Calculated properties

[r²SCAN+rVV10] GaN(0001) with 1.0 × 10¹⁴ HCl/cm² adsorbed on an initial termination of 75% Ga–NH2 and 25% Ga–NH3, surface unit cell of 1.05 nm² (remark: a rebuilt layer, which a real surface needn't reach; from a provisional projection; the polar slab has an unscreened field): mean H-N ICOHP for added H bonded to 1 N = -9.41 eV, avg. H-N bond order from ICOBI, added H on 1 N = 0.84